TiTaWAl (F-43m) / PBEsol (remark: without LO-TO splitting) / highest-frequency Γ mode without LO–TO splitting: 324 cm⁻¹
AlGa (P-6m2) / v2-sregTM / D(E) averaged from about 0.2 eV below to about 0.2 eV above EF: 0.420 states/eV per atom
SiSSe (C2/m), (001) biaxial strain, ε = -1.5% / r2SCAN+D3(BJ) / lowest optical phonon frequency at Γ (imaginary shown as negative): 62.73 cm⁻¹
Mn3RuSn8 (P422) / PBEsol+DMFT / calculated bandgap: 0.00 eV